Computed values

Calculations on a neutral Sn-on-Se antisite (next to 6 Pb) in Pb2Cd2SnSe5 (C2/m) (30-atom cell) with LDA (remark: doubtful: the moment doesn't fit the electron count, so bands are partly filled on this k-mesh) yield a net spin moment of the cell of 0.668 μB and a largest spin moment on one atom of 0.111 μB.
Calculations on a neutral N vacancy (site 1 of 4) in Zr3Nb2CN4 (Cm) (30-atom cell) with PBEsol yield a density of states within about 0.4 eV of the Fermi level of 0.356 states/eV per atom.
Calculations on the (110) surface plane of Pt-Ni compound Pt₃Ni (Pmmm) (film 8.8 angstroms in thickness) with HSE06 yield a density of states within about 0.2 eV of the Fermi level of 0.443 states/eV per atom, a spin polarisation near the Fermi level of -14.05 % and a largest spin moment on one atom of 1.457 μB.
Calculations on the yttrium tungsten sulfide Y₅W₂S₁₂ (C2/m) with PET-OMat-S (machine-learned potential) yield a volume of 22.9 Å³/atom.
Calculations on LiH₂OCl (Pmma) with PBEsol+D3(BJ) yield a computed widest gap near the Fermi level of 5.271 eV and a computed gap between filled and empty levels of 5.271 eV.
Calculations on a tantalum dopant on a zinc site in wurtzite zinc telluride (1 out of 18) with HSE06 (remark: doubtful: it includes the strain energy of another functional's geometry) yield a substitution energy of 3.63 eV.
Calculations on a neutral Mg vacancy (9-fold site) in Mg4Ga2N (I41/amd) (28-atom cell, from the pure elements) with PBEsol yield a formation energy of 1.40 eV.
With GAM, we obtain for the (100) surface of FeSO4 (Pmn21) (11.9 Å film) (remark: not the ground state; doubtful: it includes the strain energy of another functional's geometry) a surface energy of 0.34 J/m2.